Computed values

Calculations on the reaction Hf(MeCp)2Me(OMe) → Hf(MeCp)2(OMe)* + Me* (Hf(MeCp)2Me(OMe) = methoxo(methyl)bis(methylcyclopentadienyl)hafnium) on ruthenium (0001) surface with an ordered (2×2) oxygen adlayer in hcp hollows at 1/4 monolayer coverage (1.01 nm² of surface per supercell) with RPBE//r²SCAN+rVV10 (remark: not checked against measurements) yield a ΔE_rxn (separated reactants → adsorbed products, surface annealed) of 0.42 eV.
Calculations on (1-ethyl-1,4-cyclohexadiene)(ethylbenzene)ruthenium adsorbed on a full inhibitor layer of aniline (bound by aniline → C6H6N* + ½ H2; 5.4 per nm²) on bare Cu(111) (1.48 nm² cell) with rev-vdW-DF2//r²SCAN+rVV10 (remark: not checked against measurements) yield an adsorption energy for molecular (undissociated) adsorption, negative if favorable of -0.63 eV.
Calculations on the reaction SiH3(NiPr2) → SiH3* + NiPr2* (SiH3(NiPr2) = (diisopropylamino)silane) at a full inhibitor layer of butanethiol (bound by BuSH → C4H9S* + ½ H2; 6.1 per nm²) on W (110), bare (1.48 nm² of surface per supercell) with optB88-vdW//r²SCAN+rVV10 (remark: not checked against measurements; from a constrained structure, not a true saddle; the inhibitors move aside, over an unknown barrier) yield a transition-state energy relative to the separated reactants of 6.96 eV, an activation energy from the adsorbed state of 7.49 eV and a shift of the transition-state energy by the inhibitor, inhibited less uninhibited surface, each at its best site of 9.37 eV.
With optB88-vdW//r²SCAN+rVV10, we obtain for the reaction Ru(acac)2(CO)2 → Ru(acac)2(CO)* + CO (Ru(acac)2(CO)2 = bis(acetylacetonato)dicarbonylruthenium) on amorphous Al2O3 surface bearing 7.2 OH groups per nm² (2.22 nm² of surface per supercell) (remark: not checked against measurements; one patch of a glass that a learned potential made; the slab has a lower form) a ΔE, separated reactants → separated products of -0.08 eV.